* Mn1 Pt1 Rh1 Ti1 (F-43m): r2SCAN total magnetic moment per atom 1.34 μ_B/atom
* Au3 Pd12 Zn1 (P4/mmm): r2SCAN saturation magnetic polarisation J_s 0.056 T, P(E_F) -16 %